compound; symmetry; case; method; remark; result; experimental value
CoNi3Si8; Cmmm; +1.5% uniaxial strain along [001]; DFT (PBE); -; "longest center-to-vertex distance in the Si coordination polyhedron 2.707 angstrom; mean ε_trans -0.418 %"; -
rocksalt NaBr; -; +1.2% biaxial strain in the (001) plane; DFT (PBE); -; static dielectric constant κ 7.3; unstrained NaBr (NaCl type, Fm-3m): static permittivity = 6.4 (infrared reflectivity oscillator fit)
In2HfGeO7; Cm; -; DFT (PBE); -; me* 0.37 mₑ; -
ZrNiP; P-62m; -; SevenNet-l3i5 (machine-learned potential); -; formation energy per atom -1.10 eV atom⁻¹; -
CuCo2Pd; P4mm; -; SevenNet-0 (machine-learned potential); -; formation energy per atom 0.04 eV atom⁻¹; -
Mn2NiPd; Pmmm; on the lattice of Mn2PtPd; LDA (VWN); -; "electronic density of states near the Fermi level (within about 0.4 eV) 0.706 states/eV per atom; maximum spin magnetic moment on a single atom 3.568 Bohr magnetons"; -
In3BN4; P3m1; -; GFN1-xTB (tight binding); -; softest optical mode frequency at q = 0 (negative if unstable) -323.6 cm-1; -
ordered Ge0.375Si0.625; P3m1; -1% biaxial strain in the (0001) plane; GFN1-xTB (tight binding); -; volume per atom 22.5 A^3/atom; -
HfVO4; Pmc21; -; DFT-LDA; -; longest center-to-vertex distance in the Hf coordination polyhedron 2.090 angstrom; -
Ca2TiMnO6; P4/mmm; at 8 GPa; revPBE; not the ground state; maximum spin magnetic moment on a single atom 2.470 Bohr magnetons; -
Cs4P3Cl3; Cm; -; DFT (PBEsol); -; me* 2.55 mₑ; -
CsGaMnO4; Imm2; -; PBE+U; -; maximum spin magnetic moment on a single atom 3.140 Bohr magnetons; -
Sn2SSe2Te; P3m1; -; r²SCAN+D3(BJ)-ATM+SOC; -; electronic density of states near the Fermi level (within about 0.2 eV) 0.443 states/eV per atom; -
EuAl2Sb4; Pnma; -; PBE+U; -; volume per atom 30.4 A^3/atom; -
NaLaHf2O6; Fm-3m; -; DFT (PBE); -; "a-axis lattice constant 8.216 angstrom; density 7.363 g/cm^3; average nearest-neighbor distance 2.224 angstrom"; -
Ag5NiSn2; Pmm2; -2% uniaxial strain along [100]; DFT (PBEsol); -; electronic density of states near the Fermi level (within about 0.2 eV) 0.317 states/eV per atom; -